DFT results

Q: What does isotropic Eliashberg theory in r²SCAN give for Ti4NbC3N2 (R3m) (spin-orbit: if heavy)?
A: The superconducting temperature by isotropic Eliashberg theory in r2SCAN, with any correction for spin-orbit coupling is 7.1 K.

Q: What does Eliashberg theory (on r²SCAN's linear response, with PBEsol's spin-orbit correction) give for RhBi2 (Fm-3m, #225) (spin-orbit: if heavy)?
A: The superconducting temperature by isotropic Eliashberg theory in r2SCAN, with any correction for spin-orbit coupling is 3.5 K, the superconducting temperature by anisotropic Eliashberg theory in r2SCAN, with any correction for spin-orbit coupling is 3.7 K, the electron-phonon coupling λ in r2SCAN, with any correction for spin-orbit coupling is 0.77, the logarithmic mean energy of the phonons that couple in r2SCAN, with any correction for spin-orbit coupling is 9.3 meV, the Sommerfeld coefficient γ in r2SCAN, with any correction for spin-orbit coupling is 8.55 mJ/(mol K²) and the London penetration depth without defects in r2SCAN, with any correction for spin-orbit coupling is 50 nm.

Q: What does isotropic Eliashberg theory in r²SCAN give for Ti4MoC5 (I4/m) (spin-orbit: if heavy)?
A: The superconducting temperature by isotropic Eliashberg theory in r2SCAN, with any correction for spin-orbit coupling is 5.8 K.

Q: What does Eliashberg theory (on r²SCAN's linear response, with PBEsol's spin-orbit correction) give for W2MoTc (Fm-3m, #225) (spin-orbit: if heavy)?
A: The superconducting temperature by isotropic Eliashberg theory in r2SCAN, with any correction for spin-orbit coupling is 8.4 K, the superconducting temperature by anisotropic Eliashberg theory in r2SCAN, with any correction for spin-orbit coupling is 8.7 K, the electron-phonon coupling λ in r2SCAN, with any correction for spin-orbit coupling is 0.82, the logarithmic mean energy of the phonons that couple in r2SCAN, with any correction for spin-orbit coupling is 18.4 meV, the Sommerfeld coefficient γ in r2SCAN, with any correction for spin-orbit coupling is 11.87 mJ/(mol K²) and the London penetration depth without defects in r2SCAN, with any correction for spin-orbit coupling is 44 nm.